Calculations on an O atom (bonded to 2 In and 2 Ga; 2.80 Å from the defect) at an O vacancy holding one H (charge +1; as H on metal; the missing O was bonded to 3 In and 1 Ga; nearest metals Ga at 1.9 Å, In at 2.2 Å, In at 2.4 Å, In at 2.6 Å and Zn at 3.3 Å) in amorphous InGaZnO4 of low density (5.53 g/cm³) with HSE06 on r²SCAN geometries (remark: such values missed their lab check; a learned potential made the glass; includes a lasting rearrangement of the glass) yield a C_Q(¹⁷O) of 3.47 MHz.